DFT results

With DFT (LDA), we obtain for rocksalt CaO with 8 Ca replaced by Zn in a supercell of 16 formula units (SG P1, 1 SQS cell, unstressed, pc axes a ≤ b ≤ c) (remark: the same calculation in r2SCAN+rVV10 missed its lab check) a soft-mode frequency along a of 58 cm-1, a soft-mode frequency along b of 89 cm-1, a soft-mode frequency along c of 89 cm-1, a soft-mode share of the ionic permittivity along a of 0.18, a soft-mode share of the ionic permittivity along b of 0.11 and a soft-mode share of the ionic permittivity along c of 0.12.
With DFT-PBEsol, we obtain for (Zr, Li)-codoped rock-salt MgO (2 Zr and 4 Li replacing Mg, 16 formula units) (most stable configuration found, fully relaxed, C2/m symmetry, pseudocubic a ≤ b ≤ c) (remark: the same calculation in r2SCAN+rVV10 missed its lab check) a soft-mode frequency along a of 240 cm-1, a soft-mode frequency along b of 246 cm-1, a soft-mode frequency along c of 246 cm-1, a soft-mode share of the ionic permittivity along a of 0.17, a soft-mode share of the ionic permittivity along b of 0.11 and a soft-mode share of the ionic permittivity along c of 0.11.
Calculations on (Na, F) co-substituted perovskite BaZrO3 (1 Na on Ba sites and 1 F on O sites per 8 formula units) (lowest-energy configuration found, zero stress, Amm2, pseudocubic axes a ≤ b ≤ c) with r²SCAN+rVV10 (remark: this method missed its lab check) yield a soft-mode frequency along a of 35 cm-1, a soft-mode frequency along b of 35 cm-1, a soft-mode frequency along c of 49 cm-1, a soft-mode share of the ionic permittivity along a of 0.16, a soft-mode share of the ionic permittivity along b of 0.16 and a soft-mode share of the ionic permittivity along c of 0.36.
With DFT (LDA), we obtain for anatase TiO2:Pb,H (1 Pb replacing Ti, 2 interstitial H, 16-formula-unit cell) (relaxed to zero stress, lowest-energy configuration sampled, SG C2, axes as in ideal anatase, a ≤ b) (remark: the same calculation in r2SCAN+rVV10 missed its lab check) a soft-mode frequency along a of 251 cm-1, a soft-mode frequency along b of 251 cm-1, a soft-mode frequency along c of 358 cm-1, a soft-mode share of the ionic permittivity along a of 0.11, a soft-mode share of the ionic permittivity along b of 0.11 and a soft-mode share of the ionic permittivity along c of 0.13.
With r²SCAN+rVV10, we obtain for TiO2 (anatase, 16 f.u.) with B on 1 of the Ti sites and F on 1 of the O sites (relaxed to zero stress, lowest-energy configuration sampled, SG P1, axes as in ideal anatase, a ≤ b) (remark: this method missed its lab check; the cell is polar, so this may be a frozen ferroelectric's response) a soft-mode frequency along a of 264 cm-1, a soft-mode frequency along b of 260 cm-1, a soft-mode frequency along c of 335 cm-1, a soft-mode share of the ionic permittivity along a of 0.26, a soft-mode share of the ionic permittivity along b of 0.27 and a soft-mode share of the ionic permittivity along c of 0.30.
Calculations on perovskite KTaO3 ((110) film at +2% biaxial strain, space group Cmm2, pseudocubic axes a ≤ b) with DFT (LDA) (remark: the same calculation in r2SCAN+rVV10 missed its lab check; the cell is polar, so this may be a frozen ferroelectric's response; r2SCAN+rVV10 missed a lab check of how strain shifts anatase's soft mode; the soft mode is very sensitive to the pseudopotentials) yield a soft-mode frequency along a of 110 cm-1, a soft-mode frequency along b of 110 cm-1, a soft-mode frequency along c of 187 cm-1, a soft-mode share of the ionic permittivity along a of 0.52, a soft-mode share of the ionic permittivity along b of 0.52 and a soft-mode share of the ionic permittivity along c of 0.88.
With DFT-PBEsol, we obtain for perovskite-type BaTiO3 co-doped on the Ti sublattice with 1 Zn and 2 Nb per 8 formula units (lowest-energy configuration found, zero stress, space group Cm, pseudocubic axes with a ≤ b ≤ c) (remark: the same calculation in r2SCAN+rVV10 missed its lab check; the cell is polar, so this may be a frozen ferroelectric's response) a soft-mode frequency along a of 93 cm-1, a soft-mode frequency along b of 126 cm-1, a soft-mode frequency along c of 126 cm-1, a soft-mode share of the ionic permittivity along a of 0.27, a soft-mode share of the ionic permittivity along b of 0.17 and a soft-mode share of the ionic permittivity along c of 0.17.
Calculations on rocksalt BaO with 2 Ba replaced by Ca in a supercell of 16 formula units (one quasi-random cell, stress-free, space group Fmm2, pseudocubic axes a ≤ b ≤ c) with DFT (LDA) (remark: the same calculation in r2SCAN+rVV10 missed its lab check; functionals disagree on whether it's polar; the cell is polar, so this may be a frozen ferroelectric's response) yield a soft-mode frequency along a of 33 cm-1, a soft-mode frequency along b of 33 cm-1, a soft-mode frequency along c of 136 cm-1, a soft-mode share of the ionic permittivity along a of 0.38, a soft-mode share of the ionic permittivity along b of 0.38 and a soft-mode share of the ionic permittivity along c of 0.19.
With r²SCAN+rVV10, we obtain for TiO2 (anatase, 16 f.u.) with Ti partially replaced by 1 In and 1 V (relaxed to zero stress, lowest-energy configuration sampled, SG P1, axes as in ideal anatase, a ≤ b) (remark: this method missed its lab check; the cell is polar, so this may be a frozen ferroelectric's response) a soft-mode frequency along a of 48 cm-1, a soft-mode frequency along b of 257 cm-1, a soft-mode frequency along c of 317 cm-1, a soft-mode share of the ionic permittivity along a of 0.35, a soft-mode share of the ionic permittivity along b of 0.28 and a soft-mode share of the ionic permittivity along c of 0.13.
Calculations on anatase TiO2 with 2 Er for Ti and 1 O vacancy in 8 formula units (lowest arrangement found, stress-free, space group P1, the ideal anatase cell's axes a ≤ b) with DFT (LDA) (remark: the same calculation in r2SCAN+rVV10 missed its lab check; the anatase cell is probably only metastable) yield a soft-mode frequency along a of 540 cm-1, a soft-mode frequency along c of 79 cm-1, a soft-mode share of the ionic permittivity along a of 0.12, a soft-mode share of the ionic permittivity along b of 0.19 and a soft-mode share of the ionic permittivity along c of 0.11.
With DFT-PBEsol, we obtain for perovskite CaTiO3 with 1 In for Ti and 1 Ta for Ti in 8 formula units (lowest arrangement found, stress-free, space group P1, pseudocubic axes a ≤ b ≤ c) (remark: the same calculation in r2SCAN+rVV10 missed its lab check; the cell is polar, so this may be a frozen ferroelectric's response) a soft-mode frequency along a of 75 cm-1, a soft-mode frequency along b of 119 cm-1, a soft-mode frequency along c of 75 cm-1, a soft-mode share of the ionic permittivity along a of 0.50, a soft-mode share of the ionic permittivity along b of 0.24 and a soft-mode share of the ionic permittivity along c of 0.46.
With DFT-PBEsol, we obtain for Ruddlesden-Popper Sr4Ti3O10 with 1 Sr replaced by Pb per 2 formula units (stress-relaxed, space-group P1, aristotype Ruddlesden-Popper axes labelled so that a ≤ b) (remark: the same calculation in r2SCAN+rVV10 missed its lab check; the cell is polar, so this may be a frozen ferroelectric's response) a soft-mode frequency along a of 50 cm-1, a soft-mode frequency along b of 57 cm-1, a soft-mode frequency along c of 86 cm-1, a soft-mode share of the ionic permittivity along a of 0.74, a soft-mode share of the ionic permittivity along b of 0.21 and a soft-mode share of the ionic permittivity along c of 0.11.
Calculations on anatase TiO2:Sc,Li (1 Sc replacing Ti, 1 interstitial Li, 16-formula-unit cell) (zero-stress geometry, most favorable configuration found, SG Pmm2, directions from the ideal anatase cell, a ≤ b) with DFT (LDA) (remark: the same calculation in r2SCAN+rVV10 missed its lab check; the cell is polar, so this may be a frozen ferroelectric's response) yield a soft-mode frequency along a of 247 cm-1, a soft-mode frequency along b of 158 cm-1, a soft-mode frequency along c of 341 cm-1, a soft-mode share of the ionic permittivity along a of 0.39, a soft-mode share of the ionic permittivity along b of 0.14 and a soft-mode share of the ionic permittivity along c of 0.52.
With DFT (LDA), we obtain for TiO2 (anatase, 12 f.u.) with Ti partially replaced by 2 Zn and 4 Sb (lowest arrangement found, stress-free, space group Cc, the ideal anatase cell's axes a ≤ b) (remark: the same calculation in r2SCAN+rVV10 missed its lab check) a soft-mode frequency along a of 258 cm-1, a soft-mode frequency along b of 100 cm-1, a soft-mode frequency along c of 373 cm-1, a soft-mode share of the ionic permittivity along a of 0.28, a soft-mode share of the ionic permittivity along b of 0.13 and a soft-mode share of the ionic permittivity along c of 0.12.
Calculations on anatase TiO2 with 1 Ga for Ti and 1 V for Ti in 16 formula units (lowest arrangement found, stress-free, space group P1, the ideal anatase cell's axes a ≤ b) with DFT-PBEsol (remark: the same calculation in r2SCAN+rVV10 missed its lab check; the cell is polar, so this may be a frozen ferroelectric's response) yield a soft-mode frequency along a of 244 cm-1, a soft-mode frequency along b of 252 cm-1, a soft-mode frequency along c of 312 cm-1, a soft-mode share of the ionic permittivity along a of 0.50, a soft-mode share of the ionic permittivity along b of 0.35 and a soft-mode share of the ionic permittivity along c of 0.10.
With DFT (LDA), we obtain for Ruddlesden-Popper Sr5Ti4O13 with 1 Sr replaced by Ba per 2 formula units (stress-relaxed, space-group C2, aristotype Ruddlesden-Popper axes labelled so that a ≤ b) (remark: the same calculation in r2SCAN+rVV10 missed its lab check; functionals disagree on whether it's polar) a soft-mode frequency along a of 50 cm-1, a soft-mode frequency along b of 50 cm-1, a soft-mode frequency along c of 178 cm-1, a soft-mode share of the ionic permittivity along a of 0.12, a soft-mode share of the ionic permittivity along b of 0.47 and a soft-mode share of the ionic permittivity along c of 0.14.